Compound  Space group  System  Method  Remark  Substitution energy [eV]
orthorhombic P2 W1  Cmc21  point defect Ge_W, sublattice concentration 1/12  TM  doubtful: it includes the strain energy of another functional's geometry  3.61
hexagonal C2 In1 S1 Sc4  P-6m2  point defect Si_In, sublattice concentration 1/4  MACE-MPA-0 (machine-learned potential)  -  0.58
monoclinic As7 Br1 Cu1 P1 S7  P21/c  point defect Cl_Br, sublattice concentration 1/4  r2SCAN+D3(BJ)  -  -0.27
1T-ZrTe2  P-3m1  Na substituting for Zr, 1 in 9  PET-OMat-S (machine-learned potential)  doubtful: it includes the strain energy of another functional's geometry  2.55
tetragonal Ba1 Co2 N2  I4/mcm  point defect C_N, sublattice concentration 1/12  SOGGA11  -  0.74
monoclinic Hf5 In2 Nb1  C2/m  point defect Zn_In, sublattice concentration 1/8  SevenNet-0 (machine-learned potential)  -  0.14
LaCo3CuC  P6/mmm  Ge substituting for C, 1 in 6  PET-OMAD-S (machine-learned potential)  -  1.22
hexagonal B1 Pt2  P63/mmc  point defect Sb_Pt, sublattice concentration 1/16  r²SCAN  -  0.80
Ta7Nb5  Cmmm  Mo substituting for Nb (site 3 of 3), 1 in 10  r²SCAN  -  -0.27
NbMo7  P4/mmm  V substituting for Mo (site 1 of 4), 1 in 28  PET-OMat-S (machine-learned potential)  -  -0.29
monoclinic Al2 As1 In2 Sb3  Cm  point defect Te_As (next to 3 Al and 1 In), sublattice concentration 1/6  PET-OMat-S (machine-learned potential)  -  0.01
orthorhombic Ag2 Bi1 O3  Pnn2  point defect P_O (site 1 of 3), sublattice concentration 1/12  r²SCAN  -  2.39
β-As2Te3  -  point defect Pd_Te (3-fold site), sublattice concentration 1/21  rVV10  -  0.18
hexagonal Cr1 Sc6 Te2  P-62m  point defect Se_Te, sublattice concentration 1/6  LDA  doubtful: it includes the strain energy of another functional's geometry  -0.51
A15 Mo3Sn  Pm-3n  point defect In_Sn, sublattice concentration 1/8  MACE-MPA-0 (machine-learned potential)  -  0.43
monoclinic Cd2 Hg2 Te7 Zn3  Cm  point defect Bi_Te (site 2 of 7), sublattice concentration 1/21  r2SCAN+D3(BJ)  doubtful: it includes the strain energy of another functional's geometry  1.85
Ti3Al7  P-1  In substituting for Al (site 3 of 4), 1 in 21  HSE  -  0.79
KICl2  P63/mmc  Rb substituting for K, 1 in 8  GGA-PBEsol  -  -0.04
Pd6SiSb2  P31m  Bi substituting for Sb, 1 in 12  r²SCAN  -  0.53
hexagonal Ir3 Ru1  P-6m2  point defect Pd_Ir (next to 12 Ir), sublattice concentration 1/27  r²SCAN  -  0.34
monoclinic La1 N2 O1 Ta1  P21/m  point defect Ge_N (4-fold site), sublattice concentration 1/12  r2SCAN+D3(BJ)  -  4.31
Sr3Sn2O7  Cmcm  Ag substituting for Sr (8-fold site), 1 in 6  MACE-MPA-0+D3(BJ) (machine-learned potential)  -  6.77
orthorhombic La2 Ni4 Pt1 Sb3  C222  point defect Cd_Sb (5-fold site), sublattice concentration 1/9  r²SCAN  -  1.87
tetragonal Mg2 Rh3 W1  P4/mmm  point defect Ru_Rh (next to 8 Mg and 4 Rh), sublattice concentration 1/12  HSE  -  1.87
monoclinic ordered AlAs0.8Sb0.2  Cm  point defect Si_As (site 2 of 2), sublattice concentration 1/12  LDA  doubtful: it includes the strain energy of another functional's geometry  1.98
orthorhombic Hf1 Ni1 P1  Pnma  point defect Y_Hf, sublattice concentration 1/8  r²SCAN  -  0.13
cubic Ga1 Rh7  Fm-3m  point defect Al_Ga, sublattice concentration 1/4  GGA-PBEsol  -  -0.79
A15 Nb3Si  -  point defect Pt_Nb, sublattice concentration 1/24  HSE  -  -1.66
monoclinic Cu8 Ni3 Pt5  C2/m  point defect Pd_Pt (site 1 of 3), sublattice concentration 1/15  HSE  -  0.23
stannite-type Cu2ZnGeSe4  -  point defect Pt_Cu, sublattice concentration 1/8  HSE  doubtful: it includes the strain energy of another functional's geometry  1.75
tetragonal Ca1 Mg1 Y2  P4mm  point defect Zr_Ca, sublattice concentration 1/8  HSE  -  0.92
CsCl-type CoSi  Pm-3m  point defect Au_Co, sublattice concentration 1/16  r²SCAN  -  4.01